r2SCAN gives the (1 0 0) facet of Sr2Pd4P3 (I-4m2, #119) (slab thickness = 8.4 Å) an average nearest-neighbor distance ⟨dNN⟩ of 2.535 Å, a slab thickness between the outermost nuclei of 6.570 Å and a min. internuclear distance of 2.284 Å. r2SCAN+rVV10 predicts that C substituting for Se (next to 1 Ti and 2 Zr) in ordered Zr0.5Ti0.5Se2 (P2/m, #10) (1 out of 16) has a density of states N(E) averaged over approximately EF ± 0.4 eV of 0.318 states/eV per atom. PBEsol predicts that the (3 1 1) facet of Pd3In (Pm-3m, #221) (slab thickness = 3.6 Å) has a theoretical Eg of 0.00 eV. SOGGA11 predicts that a neutral vacant Nb site in TiNbCo5Al (P4/mmm, #123) (periodic cell with 32 atoms) has a density of states N(E) averaged over approximately EF ± 0.4 eV of 0.897 states/eV per atom, a degree of spin polarisation around EF of -40.42 %, a total spin magnetic moment of the cell of 7.866 Bohr magnetons and a max. atomic spin moment ms of 1.098 Bohr magnetons. r2SCAN+SOC gives Pb substituting for Ta in A15 Ta3Sn (1 out of 24) (remark: doubtful: it includes the strain energy of another functional's geometry) a substitution energy E_sub of 1.69 eV. vdW-DF-cx predicts that Bi substituting for S in 2H-niobium disulfide (P63/mmc, #194) (1 out of 16) (remark: doubtful: the cells may differ in a second way, such as a distortion that only some of them made, so their differences needn't come from the stated change) has a density of states N(E) averaged over approximately EF ± 0.4 eV of 0.656 states/eV per atom. PET-OMat-S (machine-learned potential) predicts that the (0 0 1) facet of MnP-type nickel monosilicide (slab thickness = 5.5 Å) has a surface energy σ of 1.79 J/m². PBEsol predicts that Zn substituting for Ni (site 3 of 3) in ScNi7 (P-6m2, #187) (1 out of 21) has a density of states N(E) averaged over approximately EF ± 0.4 eV of 1.314 states/eV per atom, a degree of spin polarisation around EF of -30.77 %, a total spin magnetic moment of the cell of 5.366 Bohr magnetons and a max. atomic spin moment ms of 0.413 Bohr magnetons.